Calculated properties

Formula	Space group	Case	measured	Functional	Remark	Surface energy γ [J m-2]
Ta₂MoCo	#225	(110)-oriented surface, film 4.4 angstroms in thickness	-	PBEsol	-	2.67
FeNi₂	#10	(001)-oriented surface, film 12.1 angstroms in thickness	-	EAM (force field)	-	1.72
Y₂Pd₂Pb	#127	(100)-oriented surface, film 3.9 angstroms in thickness	-	r2SCAN	-	1.28
NaBi	#123	(110)-oriented surface, film 7.2 angstroms in thickness	-	PBEsol	-	0.46
Zr₃Ga₂	#127	(100)-oriented surface, film 10.9 angstroms in thickness	-	r2SCAN	doubtful: it includes the strain energy of another functional's geometry	2.15
SrPtIn₂	#63	(001)-oriented surface, film 4.0 angstroms in thickness	-	PBEsol	doubtful: it includes the strain energy of another functional's geometry	1.11
fluorite-type PtGa2	Fm-3m	(110) surface, 4.2 Å film	-	PET-MAD-S 1.6 (machine-learned potential)	-	1.12
Cu	#225	(110)-oriented surface, film 5.1 angstroms in thickness	Cu (Fm-3m): mean surface energy = 1.7 J/m² (solid-vapor)	revPBE	doubtful: it includes the strain energy of another functional's geometry	1.39
MgSnO₂	#11	(010)-oriented surface, film 7.0 angstroms in thickness	-	LDA	doubtful: it includes the strain energy of another functional's geometry	0.92
PtCu4	Immm	(001) surface, 6.5 Å film	-	MEAM (force field)	-	1.36
Rh	Fm-3m	(111) surface, 8.7 Å film	-	MEAM (force field)	-	2.60
layered LiMoO₂	#166	(112̄0)-oriented surface, film 6.9 angstroms in thickness	-	revPBE	doubtful: it includes the strain energy of another functional's geometry	1.45
FeTeS	Pmn21	(100) surface, 5.4 Å film	-	SevenNet-l3i5 (machine-learned potential)	-	0.65
CaCuAlSb₂	#156	(112̄0)-oriented surface, film 8.8 angstroms in thickness	-	PBE	doubtful: it includes the strain energy of another functional's geometry	0.47
KLaC2O6	Cm	(010) surface, 7.8 Å film	-	PBEsol	-	0.33
ordered GaP₀.₆As₀.₄	#119	(100)-oriented surface, film 5.9 angstroms in thickness	-	PBE+D4	doubtful: it includes the strain energy of another functional's geometry	1.01